Computed values

We ran r2SCAN+rVV10 on Zn substituting for Pd (4-fold site) in La2Pd3IrSn4 (C222) (1 in 9) (remark: doubtful: it includes the strain energy of another functional's geometry) and found that its substitution energy E_sub is 0.9 eV. We ran DFT-r2SCAN on the point defect N_O (site 2 of 3) in huntite-type Al₃EuB₄O₁₂ (site fraction 1/24) (remark: doubtful: the reference from which the result counts may be unsound) and found that its substitution energy E_sub is 4.8 eV.